Simulation summary

Calculations on a (110)-oriented HgGd surface (Pm$\bar{3}$m) with DFT-r2SCAN yield a r2SCAN-calculated energy of nondissociative adsorption of CO$_{2}$ of -2.42 eV. With DFT-r2SCAN, we obtain for a (111)-oriented SnPr$_{3}$ surface (Pm$\bar{3}$m) a work function of 3.23 eV. Calculations on a (110)-oriented Zn$_{3}$Y$_{2}$ surface (Immm) with DFT-r2SCAN yield a work function of 4.14 eV. With DFT-r2SCAN, we obtain for InZr3N2 (P-6m2) a heat of formation of -1.40 eV per atom. With r2SCAN+rVV10, we obtain for the (001) surface of SrYPd2 (P4/mmm) a work function of 2.30 eV. With DFT-HSE06, we obtain for Sn$_{3}$Zn$_{4}$K$_{3}$Rb$_{3}$Se$_{13}$ (R3m) a calculated band gap E$_{g}$ of 2.34 eV. Experiment gives Sn3Zn4K3Rb3Se13 (trigonal) a band gap of 2.6 eV (single crystal). With DFT-r2SCAN, we obtain for Fe$_{3}$B$_{2}$ (Cmmm) a volume of 9.0 Å³ per atom. With DFT-r2SCAN, we obtain for Ga$_{2}$Ta$_{3}$ (P4/mbm) a bulk modulus of 201 GPa.